Computed values

- RbNaMg2Bi2 (P4mm): r2SCAN meta-GGA (remark: doubtful) hole effective mass (harmonic mean over directions) 0.452 m₀
- Br2Cl2KPdRb (P2/m): r2SCAN meta-GGA (remark: doubtful) hole effective mass (harmonic mean over directions) 3.119 m₀
- CdCs2GeS4 (I-4): GGA-PBEsol hole effective mass (harmonic mean over directions) 1.588 m₀, G_VRH 10.32 GPa, polycrystalline Young's modulus (Hill) 27.53 GPa, C11 59.71 GPa, C12 25.98 GPa
- Ba4In3Sb4Tl (Cm): r2SCAN meta-GGA hole effective mass (harmonic mean over directions) 0.339 m₀, G_VRH 18.95 GPa, polycrystalline Young's modulus (Hill) 47.33 GPa, Γ-point frequency of the computational cell's topmost phonon branch 134.5 cm^-1, mixing energy relative to BaTlSb and BaInSb in the P63mc structure 2.014 meV per atom, Poisson's ratio νH in the Hill approximation 0.249
- F5Rb4Tl (I4): r2SCAN+D4 hole effective mass (harmonic mean over directions) 1.666 m₀
- Cl4O4Sc3V (Fmm2): HSE12 (remark: doubtful) hole effective mass (harmonic mean over directions) 4.109 m₀
- CdPb3S4 (R-3m): DFT-LDA hole effective mass (harmonic mean over directions) 0.243 m₀
- PRb3Te4 (I-43m): GGA-PBEsol hole effective mass (harmonic mean over directions) 0.987 m₀, C11 22.39 GPa, C12 5.38 GPa, C44 -2.57 GPa
- Au4Rb4SSe2Te (Imm2): vdW-DF3-opt1 hole effective mass (harmonic mean over directions) 0.734 m₀
- Mg4ZnSe5 (R-3m): r2SCAN meta-GGA hole effective mass (harmonic mean over directions) 0.624 m₀
- Ca2LaO6Ta (R-3): r2SCAN meta-GGA hole effective mass (harmonic mean over directions) 2.870 m₀
- CdCuInS3 (Cm): mBJ (remark: doubtful) hole effective mass (harmonic mean over directions) 0.726 m₀
- AgAlSiTe4 (I-4): GGA-PBEsol hole effective mass (harmonic mean over directions) 0.247 m₀, G_VRH 19.24 GPa, polycrystalline Young's modulus (Hill) 48.53 GPa, C11 49.39 GPa, C12 23.37 GPa
- InO3Sc (Imma): optB88-vdW hole effective mass (harmonic mean over directions) 1.071 m₀
- Al4GaInN6 (Cm): GGA-PBEsol (remark: doubtful) hole effective mass (harmonic mean over directions) 0.877 m₀
- LiNaS4V2 (P-3m1): LDA (VWN) hole effective mass (harmonic mean over directions) 1.037 m₀
- GaHNaSb (P3m1): TASK hole effective mass (harmonic mean over directions) 0.171 m₀
- F6LiPdRb (P312): mBEEF (remark: doubtful) hole effective mass (harmonic mean over directions) 7.164 m₀
- Na2InLaIBr5 (P1): mBEEF (remark: doubtful) hole effective mass (harmonic mean over directions) 2.771 m₀
- ordered MgTe0.25S0.75 (P-43m): AM05 (remark: doubtful) hole effective mass (harmonic mean over directions) 0.733 m₀
- sodium hafnate (C2/c): r2SCAN meta-GGA (remark: doubtful: two programs disagree under PBEsol) hole effective mass (harmonic mean over directions) 2.821 m₀
- B2CSe (I-42d): DFT-LDA hole effective mass (harmonic mean over directions) 0.352 m₀
- cesium hexachloroplumbate(IV) (P-3m1): mBEEF (remark: doubtful) hole effective mass (harmonic mean over directions) 3.198 m₀
- CuAu-ordered CuInS2 (P-4m2): r2SCAN meta-GGA hole effective mass (harmonic mean over directions) 0.235 m₀, G_VRH 27.39 GPa, polycrystalline Young's modulus (Hill) 73.13 GPa, energy relative to the I-42d phase 1.13 meV per atom, Poisson's ratio νH in the Hill approximation 0.335; vs measured: CuInS2 (roquesite, I-42d): hole mass = 1.3 m_e (Hall effect)